HSE06 hybrid DFT run on ordered Hf₀.₅Zr₀.₅O₂ [Pc], Al_{Zr}–Si_{Hf} center, polar orthorhombic phase, Hf and Zr in alternate (001) planes, charge 0, spin 1/2, about C1 symmetry, nucleus: Al with 6 O at 1.91 to 2.12 Å, part of the defect, 4.34 Å from the atom with the most spin (remark: a lower, rearranged state exists; the isotropic part lacks core polarization) finished: isotropic hyperfine parameter a for ²⁷Al = -0.20 MHz, ²⁷Al anisotropic hyperfine constant b (A∥ = a + 2b) = 0.22 MHz
rev-vdW-DF2 + harmonic transition-state theory run on O diffusion into the Si-terminated hexagonal MoSi₂(10-11) surface, 1.4 O atoms per nm², from the lowest-energy adsorption site to the lowest-energy subsurface site at depth ≤ 2.15 Å (remark: not checked against measurements; the saddle leads to a state with a displaced host atom) finished: log₁₀(k/s⁻¹) at 200 °C = -12.9, log₁₀(k/s⁻¹) at 300 °C = -8.4, log₁₀(k/s⁻¹) at 400 °C = -5.2
DFT (PBEsol) run on α-cristobalite SiO2(101) with 4.9 single silanols per nm², band of the rock of CH3 bonded to N (mixed with the antisymmetric N-C stretch of CH3 bonded to N; the 3rd highest in wavenumber of 3 such; 6 modes per cell) at the reacting site after the step La-O-H* + Hf(NMe2)4 → La-O-Hf(NMe2)3* + HNMe2 (earlier: LaCp3 binds at O-H and loses Cp as CpH, then H2O replaces the grafted group's Cp with OH, releasing CpH (twice)), 1.6 nm² cell (remark: such values missed their lab check in r2SCAN+rVV10; another conformer than in r2SCAN+rVV10; other bonds also changed, which the equation doesn't show; the product may have lower forms) finished: harmonic band position averaged over modes with intensities as weights = 1039 1/cm
HISS run on O interstitial near the amorphous HfO₂/amorphous In₂O₃ interface, 1.7 Å into the amorphous HfO2 from interface 2, bonded to 2 In + 1 O at charge +2, bonded to 2 Hf + 1 In at charge -2, Fermi level at the VBM of amorphous In2O3, against O2 molecules (remark: one site in one model; not converged with the cell's size; not checked against measurements) finished: formation energy, charge state 0 = 1.02 eV
HSE06-D3(BJ) on r²SCAN+rVV10 geometries run on one Ar atom on free-standing monolayer 1H-WSe2 with one Se vacancy in the upper face (remark: r2SCAN+rVV10 missed its lab check on the few such cases measured; new bonds form within the sheet; an electronic state is unsure) finished: energy at the in-pore minimum relative to the free gas = 2.28 eV
ωB97M-V/SMD//B3LYP-D4 run on aqueous oxidation of the Si-Ge bond of SiH2-Ge on an edge of a ten-atom cage cut from silicon and capped with H, as on a (100) face, with Si elsewhere (a cluster model of SiGe) by peracetic acid, 3 addl. explicit H2O, 1 M etchant, alt. path (not lowest found), stepwise oxidation (remark: this method missed its lab check; ωB97M-V's barriers for Ge and SiGe are far above those from measured etch rates) finished: Gibbs energy of activation at 25 °C taken as the largest increase from the reactants or any preceding minimum = 117.8 kJ mol⁻¹
DD-PBE0 on HSE06 geometries run on polar orthorhombic hafnium oxide [Pca2₁], N_{O}–Si_{Hf} center, charge 0, spin 1/2, on the O site with 3 Hf at a mean 2.10 Å, about C1 symmetry, nucleus: N with 1 Si at 1.83 Å and 2 Hf at 2.24 to 2.29 Å, part of the defect and with the most spin (remark: this charge is never the stable one; the electron may be partly the host's own) finished: a_iso(¹⁴N) = 24.8 MHz, ¹⁴N anisotropic hyperfine constant b (A∥ = a + 2b) = 38.5 MHz, CQ(¹⁴N) = 4.88 MHz, site spin magnetisation (Voronoi-cell integration) = 0.841 electrons
r²SCAN on HSE06 geometries run on wurtzite gallium nitride, As_{N}–Ca_{Ga} center, charge +2, spin 1/2, about C1 symmetry, nucleus: N with 3 Ga at 1.89 to 1.94 Å and 1 Ca at 2.17 Å, 3.13 Å from the atom with the most spin (remark: in a test radical the isotropic part was over 25% off the all-electron value) finished: a_iso(¹⁴N) = 10.9 MHz, ¹⁴N anisotropic hyperfine constant b (A∥ = a + 2b) = 4.78 MHz